Co4Zr4Si7 (I4/mmm): calculated and measured properties

### Lattice constant a
| source | value | notes |
|---|---|---|
| DFT-PBE | 12.94 Å | calculated |
| lab | 12.935 Å | Co4Zr4Ge7 type |

### Lattice constant c
| source | value | notes |
|---|---|---|
| DFT-PBE | 5.079 Å | calculated |
| lab | 5.09 Å | Co4Zr4Ge7 type |